Calculated properties

Task: estimate the harmonic transition-state theory on RPBE//rev-vdW-DF2 result for surface decomposition of SiCl$_2$N(CH$_3$)$_2$* to SiClN(CH$_3$)$_2$* + Cl* on the Si termination of Mo$_5$Si$_3$(110).
Answer: log10 of the forward rate constant in s⁻¹ (200 °C) 8.8, log10 of the forward rate constant in s⁻¹ (300 °C) 9.6, log10 of the forward rate constant in s⁻¹ (400 °C) 10.1 and log10 of the backward rate constant in s⁻¹ (300 °C, per site at unit coverages) 1.8

Task: estimate the HSE06 on r²SCAN geometries result for cleavage fracture on (100) planes in cubic calcium fluoride (CaF$_2$) in Fm$\bar{3}$m (fluorite-type structure, a cut that shares one atomic plane's atoms between the two sides, with F outermost on both sides) (remark: not checked against measurements; may depend on the slab's thickness).
Answer: relaxed work of separation (both faces together, in the 1×1 cell) 1.768 J/m²

Q: What does rev-vdW-DF2 give for Al(N(CH3)2)3 adsorbed on Al/Sc-terminated Al3Sc(111) precovered with 2.0 (MeCp) per nm² (2.03 nm² cell) (remark: this method missed its lab check on clean surfaces; the surface itself rearranges)?
A: The adsorption energy (negative if bound) is -1.45 eV and the change in adsorption energy from the clean surface (positive if weaker) is 0.58 eV.

Task: estimate the r²SCAN+rVV10 result for Ce-doped zinc-blende ZnO (4.17% of cation sites) with 4.17% compensating cation vacancies (stress-free, one quasi-random Zn44Ce2O48 cell) (remark: not checked against measurements).
Answer: energy relative to the wurtzite phase 18.5 meV per formula unit

Q: What does RPBE ΔSCF on r²SCAN+rVV10 geometries give for a Cl atom (bonded to 3 Nb of the surface) of the adsorbed product of the step MoCl5 → MoCl4* + Cl* on clean Nb(110) (coverage 0.81 per nm²) (remark: not checked against measurements; the product may have lower forms)?
A: The core-level Cl 2p3/2 binding-energy shift (relative to Cl bonded to H in gaseous HCl, after adding the adsorbate-free surface's work function) is -3.48 eV.

Task: estimate the r2SCAN result for one Ar atom captured by the Pt monovacancy in cubic intermetallic PtAl$_2$ in Fm$\bar{3}$m (Ar next to 8 Al, including the vacancy's formation, Ar taken from Ar gas, removed Pt referred to the pure element) (remark: not checked against measurements).
Answer: solution energy (without zero-point energy) 6.44 eV and solution energy (with zero-point energy) 6.47 eV

Q: What does r²SCAN with semicore states give for an O atom (bonded to 4 In at 2.14 to 2.22 Å) (the lower in coupling of 2 such) in amorphous oxide of In and Zn in the atomic ratio 5:1 (defect-free, quenched sample 3) (remark: such values missed their lab check; a learned potential made the glass)?
A: The quadrupole coupling C_Q of ¹⁷O is -1.85 MHz.

Q: What does optB88-vdW//rev-vdW-DF2 give for the reaction Ni(iPr-dad)2* → Ni(iPr-dad)* + iPr-dad* on Ni/Si-terminated NiSi(111) precovered with 3.9 CH3 per nm² (1.54 nm² cell, iPr-dad: 1,4-diisopropyl-1,4-diazabutadiene) (remark: the same calculation in rev-vdW-DF2 missed its lab check on clean surfaces' barriers; DFT didn't follow the whole path)?
A: The activation barrier from the adsorbed reactant is 1.74 eV and the energy of the transition state relative to the gas-phase reactant is 0.51 eV.

Task: estimate the r2SCAN result for C on O's site with added H near the interface of amorphous HfO2 on amorphous InGa3Zn2O8 (0.1 Å into the amorphous HfO2 from interface 1) (remark: one site in one model; one charge is only metastable; the glass itself may hold the carrier; the same calculation in HSE06 missed its lab check).
Answer: transition level above valence band of amorphous InGa3Zn2O8 (0/-1) 2.12 eV

Q: What does r²SCAN ΔSCF on HSE06 geometries give for an added Br atom (bonded to 1 Si at 2.20 Å; 2.7 Å into the amorphous SiO2 from the interface) at a Si dangling bond (backed by three O) with added Br (charge 0; 2.9 Å into the amorphous SiO2 from the interface) in a stack of SiO$_2$/Si(001) interface (remark: atoms' shifts narrowly missed their lab check; one small model of the interface)?
A: The core-level Br 3d5/2 binding energy (from the valence band maximum of Si, calibrated to one measured line) is 70.07 eV.

Task: estimate the optB88-vdW on rev-vdW-DF2 geometries result for an ordered monolayer of the alkyne C8H6 (R-C≡CH → RCC* + ½ H2, R = phenyl) on bare TiN(100) (3.74 molecules per nm², 1 per cell) (remark: not checked against measurements; noisy by about 0.05 eV).
Answer: work function of the uncoated surface 3.20 eV

Task: estimate the r²SCAN on a learned potential's geometries result for a single N atom inserted into amorphous Ru$_{80}$P$_{20}$ (mean over cells) (remark: a learned potential made the glass).
Answer: mean hop length along the easiest endless path 1.3 Å

Task: estimate the PBEsol result for the band of the C-H stretch of CH bonded to three C (16 modes per cell) on diamond(111) with each topmost C atom bonded to one H atom (0.9 nm² cell) (remark: not checked against measurements; rough, from few k-points).
Answer: infrared intensity (per cell, summed over both in-plane directions) 0.0 km/mol

Task: estimate the HSE06 result for substitutional Sr on the Zr site adjacent to substitutional Ta on the Zr site (SrZr–TaZr) in monoclinic O$_2$Zr in P2$_1$/c (charge 0, spin 1/2, about C1 symmetry, nucleus: Zr with 7 O at 2.03 to 2.47 Å, 2.04 Å from the atom with the most spin) (remark: this charge is never the stable one; the isotropic part is numerically unsure by about 3 MHz; the isotropic part lacks core polarization).
Answer: isotropic ⁹¹Zr hyperfine coupling a 14.8 MHz

Q: What does PBEsol on r²SCAN geometries give for vacancy-assisted Mn migration in hexagonal Re in P6$_3$/mmc (on Re's site, paired with a vacancy of Re)?
A: The magnetic moment of Mn (in the lowest state) is 1.53 μB.

Task: estimate the r2SCAN result for substitutional N on the Se site adjacent to substitutional Re on the W site (NSe–ReW) in 2H-Se$_2$W (2H polytype, at the measured lattice, charge 0, Cs symmetry, local vibrational mode: the 4th highest of 4, mostly of atoms other than the defect's N, in a phonon gap).
Answer: share of the mode's kinetic energy (on a W 2.01 Å from the defect's N, the higher in share of 2 such) 0.23, share of the mode's kinetic energy (on a W 2.01 Å from the defect's N, the lower in share of 2 such) 0.20, share of the mode's kinetic energy (on a Re 2.04 Å from the defect's N) 0.18 and share of the mode's kinetic energy (on a nearby Se) 0.06

Q: What does PBEsol give for the band of the C-H stretch of CH3 bonded to N (one mode per cell) at the reacting site after the step N-Hf(NH2)(NEtMe)2* + NH3 → N-Hf(NH2)2(NEtMe)* + HNEtMe (earlier: Hf(NEtMe)4 binds at N-H and loses NEtMe as HNEtMe, then NH3 replaces the grafted group's NEtMe with NH2, releasing HNEtMe) on β-Si3N4(0001) with 6.0 NH2 and 6.0 NH per nm² (1.5 nm² cell) (remark: not checked against measurements; the product may have lower forms; rough, from few k-points)?
A: The infrared intensity (per cell, summed over both in-plane directions) is 2.5 km/mol.

Q: What does r²SCAN+rVV10//rev-vdW-DF2 give for the reaction (MeCp)* → cyclo[C(CH2)CHCHCHCH]* + H* on Al-terminated D023-ZrAl3(110) (remark: the same calculation in rev-vdW-DF2 missed its lab check)?
A: The activation barrier from the adsorbed reactant is 1.39 eV.

Q: What does HSE06 ΔSCF on r²SCAN geometries give for B on Si's site next to C on Si's site in 4H-SiC in P63mc (4H polytype, charge +1, on the Si site with 4 C at 1.88 to 1.89 Å, atom: B with 3 C at 1.63 Å, part of the defect) (remark: such values missed their lab check, which had only other elements)?
A: The core-level B 1s binding-energy shift (relative to B on Si's site at charge -1) is 1.27 eV.

Q: What does HSE06 give for an O vacancy with extra N near the Ga-terminated GaAs(001)/Al$_2$O$_3$ interface (0.1 Å into the amorphous Al2O3 from interface 1, the upper cation-terminated (001) face of GaAs against Al2O3) (remark: one site in one model)?
A: The net spin moment (charge state -1) is 0.00 μB, the length of the N atom's shortest bond, to Al (charge state -1) is 1.811 Å and the intrinsic atomic orbital (IAO) charge of the N atom (charge state -1) is -0.99 e.

Task: estimate the ωB97M-V//ωB97X-D3(BJ) result for the gas-phase ligand exchange MoH(O)2I + SiH4 → MoH2(O)2 + SiH3I.
Answer: Eckart tunneling factor at the highest transition state (100 °C) 1, Eckart tunneling factor at the highest transition state (200 °C) 1, Eckart tunneling factor at the highest transition state (300 °C) 1 and Eckart tunneling factor at the highest transition state (400 °C) 1

Q: What does r²SCAN+rVV10 give for the reaction Ge-Se + H2 → Ge-H + H-Se of one molecule with one Ge-Se bond in GeSe$_2$ in the amorphous state (at one 2.37 Å bond picked as typical, with the attacked Ge bonded to 4 Se, and the leaving Se to 2 Ge at an angle of 98° to the bond, before the molecule comes) (remark: a learned potential made the glass)?
A: The Bader charge of the attacked Ge is 0.99 e and the Bader charge of the leaving Se is -0.49 e.

Task: estimate the DD-r²SCAN result for a substitutional C impurity adjacent to a substitutional N impurity (CGe–NGe) in diamond-cubic Ge in Fd$\bar{3}$m (net spin 1 μB at charge -2 and 0 μB at charge -3) (remark: it has rearranged away from the named sites; one charge is never the lowest (negative U); depends on the cell's size; such values missed their lab check).
Answer: relaxation energy (charge -2, from the geometry of charge -3) 0.08 eV, Huang Rhys factor (charge -2, from the geometry of charge -3) 7.2, effective phonon energy (charge -2, along the -2/-3 configuration coordinate) 11 meV, relaxation energy (charge -3, from the geometry of charge -2) 0.10 eV, Huang Rhys factor (charge -3, from the geometry of charge -2) 8.9 and effective phonon energy (charge -3, along the -2/-3 configuration coordinate) 12 meV

Task: estimate the PBEsol on HSE06 geometries result for La on Al's site next to La on Al's site in alpha-Al2O3 in R-3c (charge -1, spin 1/2, about C1 symmetry, nucleus: La with 9 O at 2.17 to 3.02 Å, part of the defect, 3.29 Å from the atom with the most spin) (remark: hardly checked against measurements for such a metal; the orbital term is left out, and may be large; the isotropic part lacks core polarization).
Answer: isotropic ¹³⁹La hyperfine coupling a 327 MHz and axial ¹³⁹La hyperfine coupling b (A∥ = a + 2b) 25.8 MHz

Q: What does r2SCAN give for F-43m BP with [Sn_B] = 1.3×10²¹ cm⁻³ (3.12% of B sites) (periodic array of neutral dopants, at the undoped r2SCAN lattice, no spin-orbit coupling) (remark: not checked against measurements)?
A: The Fermi level above the conduction band edge (undoped host with as many electrons in rigid bands) is 0.304 eV and the density of states at the Fermi level (undoped host with as many electrons in rigid bands) is 6.9e+21 per eV per cm³.

Q: What does r²SCAN with HSE06 band edges give for substitutional Re on the Al site (ReAl) in cubic ordered Ga$_{0.75}$Al$_{0.25}$P in P$\bar{4}$3m (an ordered alloy, in the growth that favours it most, with chemical potentials relative to the elements of -0.13 eV for Re and -0.83 eV for Al) (remark: the defect may not keep this charge in a larger cell; not checked against measurements)?
A: The formation energy with Fermi level at valence band top (charge +3) is 2.25 eV.

Task: estimate the rev-vdW-DF2 result for N$_2$H$_4$(ads) → NH$_2$NH(ads) + H(ads) on Ru(0001) at an O precoverage of 5.9 nm⁻² (1.02 nm² cell) (remark: this method missed its lab check on clean surfaces' barriers; any barrier to entering the layer is left out).
Answer: energy of the transition state relative to the gas-phase reactant -0.79 eV

Task: estimate the HSE06 result for substitutional F on the O site adjacent to substitutional Zn on the Ga site (FO–ZnGa) in β-Ga$_2$O$_3$ in C2/m (charge +1, spin 1/2, on the Ga site with 4 O at a mean 1.84 Å and the O site with 3 Ga at a mean 1.91 Å, about C1 symmetry, nucleus: O with 3 Ga at 1.88 to 2.04 Å, 2.39 Å from the atom with the most spin).
Answer: isotropic ¹⁷O hyperfine coupling a -56.2 MHz, axial ¹⁷O hyperfine coupling b (A∥ = a + 2b) -45.2 MHz, quadrupole coupling eQVzz/h of ¹⁷O 0.70 MHz, field-gradient asymmetry η 0.39, net spin on the atom (in its Voronoi cell) 0.270 electrons and net s spin on the atom (in its PAW sphere) 0.009 electrons

Q: What does PBEsol on r²SCAN+rVV10 geometries give for a polar Pca2_1 HfO$_2$(001) slab between the (110) faces of two tungsten electrodes shorted together (8 cation planes thick, bcc W strained to fit the film, abrupt single-domain model, polarization counted from cubic fluorite, with 1/2 O added for each outermost cation at its top interface, polarized away from the top interface) (remark: the same calculation in HSE06 missed its lab check)?
A: The electron barrier (interface that the polarization points away from) is 1.72 eV, the electron barrier (interface that the polarization points toward) is 2.03 eV, the hole barrier (interface that the polarization points away from) is 2.68 eV and the hole barrier (interface that the polarization points toward) is 2.37 eV.

Task: estimate the r²SCAN+rVV10 result for a bilayer of GaSe-type Ga2SSe (S-Ga-Ga-Se from the bottom) on PtSe2 sliding from AbC AbbA to AbC BccB stacking (sites lettered from the bottom, anions in capitals, strained to a common lattice) (remark: not checked against measurements; the shear stress is rough).
Answer: peak interlayer shear stress (out of AbC AbbA stacking) 347 MPa

Task: estimate the TASK on r²SCAN geometries result for wurtzite CdS, space group P6₃mc (No. 186), doped with Cl at 2.78% of the S sites (5.5×10^20 cm^-3) (periodic array of neutral dopants, at the undoped r2SCAN+rVV10 lattice, no spin-orbit coupling) (remark: not checked against measurements).
Answer: number of free electrons per dopant 1

Task: estimate the r²SCAN on r²SCAN+rVV10 geometries result for a C atom (bonded to H and 2 C) of intact adsorbed hexafluoroacetylacetone (enol) on aminated (001) surface of monoclinic HfO$_2$ with 3.8 bridging NH$_2$ and 3.8 bridging OH groups per nm² (coverage 0.95 per nm²) (remark: the surface is metastable, as it has a lower form; at best metastable, as a reacted form is lower; a bond of the surface opens).
Answer: Bader charge of C (ground state) 0.16 e, Bader charge of C (with the core hole, counting its charge) -1.18 e and adsorbate's gain of Bader electrons with the core hole (which overstates the charge transfer) 0.18